Simulation summary

Q: What does r²SCAN give for the (211) face of tetragonal Cd2GeS4 [I-42m]?
A: The γ_surf is 0.42 J/m^2.

Task: estimate the a fit to the RPA's screening (on r2SCAN's bands) result for trigonal SrGaGeH [P3m1].
Answer: inverse screening radius 1.21 Å⁻¹